DFT results

1. Au diffusion along the Σ9 (221)[1-10] symmetric tilt grain boundary in fcc Cu: RPBE (remark: the same calculation in r2SCAN missed its lab check; may depend on the cell's width) Em(Au_Cu–V_Cu) along [1-10] 0.64 eV, migration energy of the Au interstitial or interstitialcy along [1-10] 0.47 eV